r2SCAN meta-GGA run on low-density a-InGaZnO₄ model with ρ = 5.53 g·cm⁻³, In atom (bonded to 5 O; 3.23 Å from the defect) at interstitial H (charge +1; as a hydroxyl; nearest metals Ga at 2.3 Å, In at 2.8 Å, In at 2.9 Å, In at 3.2 Å and In at 3.3 Å) (remark: such values missed their lab check, which had only other elements; a learned potential made the glass; the sign means little, as η is near 1) finished: nuclear quadrupole interaction constant C_Q(¹¹⁵In) = 166 MHz, electric-field-gradient (EFG) asymmetry η = 0.96